compound  space group  functional  total magnetic moment per atom [μB/atom]
Y2Ge2O7  P41212  hybrid DFT (HSE06)  0.0
SrS2  I4/mcm  HSE06+D3  0.0
Zr3Se4  P63/m  DFT (r2SCAN)  0.0
Cu7Ga11S20  P222  HSE06+D3  0.0